Computed values

formula, case, method, remark, result
surface reaction BH₂OC(CF₃)(CHC(CF₃)(O))(ads) → hfac(ads) + BH₂(ads) on Rh(111), hfac: hexafluoroacetylacetonate, RPBE//rev-vdW-DF2, "the barrier may be far too high, as the path may not begin at the reactant's lowest pose", ETS relative to the gas-phase reactant 0.63 eV
reaction Ru(dmbd)(CO)3* → Ru(dmbd)(CO)2* + CO* on Ru(0001) precovered with 7.5 H per nm², "1.59 nm² cell, dmbd: 2,3-dimethylbutadiene", RPBE//rev-vdW-DF2, -, "ETS relative to the gas-phase reactant -0.54 eV; change in transition-state energy from the clean surface, with both energies relative to the gas 0.41 eV"
elementary step H₂O* → OH* + H* on Mo(110) precovered with 2.3 cyclopentadienyl groups per nm², 1.75 nm² surface supercell, rev-vdW-DF2, this method missed its lab check on clean surfaces' barriers; any barrier to entering the layer is left out, ETS relative to the gas-phase reactant -0.24 eV
H₂O* dissociation into OH* and H* on the Si-terminated (112) surface of tetragonal MoSi₂ with 12.1 preadsorbed O atoms per nm², 1.24 nm² surface supercell, RPBE//rev-vdW-DF2, the layer has a lower arrangement that the search missed; the surface itself rearranges; may include a further rebuilding of the surface; any barrier to entering the layer is left out, ETS relative to the gas-phase reactant 0.04 eV